Simulation summary

Calculations on double perovskite MnNiLa₂O₆ [P2₁/c, #14] (double counting: following, bands: r2scan, kelvin: 600, wavelength: 633) with r2SCAN+DMFT at 600 K with no U on the anions yield a DMFT absorption coefficient at 633 nm of 0.0 per μm. With r2SCAN+DMFT at 600 K with no U on the anions, we obtain for VTiO₃ [R3̄, #148] (double counting: following, bands: r2scan, kelvin: 600, wavelength: 633) a DMFT absorption coefficient at 633 nm of 3.1 per μm.